DFT results

| Formula | Symmetry | System | Method | Result |
|---|---|---|---|---|
| ordered CSi0.5Ge1.5 | Imm2 | - | r2SCAN | density of states within about 0.2 eV of the Fermi level 0.152 states/eV per atom |
| MoIr5 | Cmmm | on the lattice of CrIr5 | PBEsol | density of states within about 0.2 eV of the Fermi level 0.695 states/eV per atom |
| TiRu2Sn intermetallic | Fm-3m | using the ZrRu2Sn cell parameters | optPBE-vdW | density of states within about 0.2 eV of the Fermi level 0.218 states/eV per atom; mean Fermi velocity 1.733 10⁵ m/s |
| Zn2NiSi (zinc nickel silicide) | P6_3/mmc | - | HISS | density of states within about 0.2 eV of the Fermi level 0.205 states/eV per atom |
| W2Ru3Al intermetallic | P4/mmm | using the Ti2Ru3Al cell parameters | WC | density of states within about 0.2 eV of the Fermi level 1.056 states/eV per atom |
| Ba2Cu3Al intermetallic | Cm | - | r2SCAN | density of states within about 0.2 eV of the Fermi level 0.649 states/eV per atom |
| CdSn3O4 (cadmium tin oxide) | Amm2 | - | rVV10 | density of states within about 0.2 eV of the Fermi level 0.044 states/eV per atom |
| V3C2 (vanadium carbide) | R-3c | - | r2SCAN | density of states within about 0.2 eV of the Fermi level 0.635 states/eV per atom |
| ordered TiSSe0.5Te0.5 | P3m1 | - | PBEsol | density of states within about 0.2 eV of the Fermi level 0.378 states/eV per atom |
| Ti4C3O | Cmmm | - | HSE06 | density of states within about 0.2 eV of the Fermi level 0.230 states/eV per atom |
| CuAgZn2 intermetallic | Fm-3m | using the PdAgZn2 cell parameters | PBEsol | density of states within about 0.2 eV of the Fermi level 0.248 states/eV per atom; mean Fermi velocity 13.80 10⁵ m/s; Drude plasma energy (mean over directions) 9.430 eV; resistivity times mean free path, ρλ (mean over directions) 7.809 10⁻¹⁶ Ω m² |
| Ti2V3C4 | C2/m | at 12 GPa | HISS | density of states within about 0.2 eV of the Fermi level 0.270 states/eV per atom |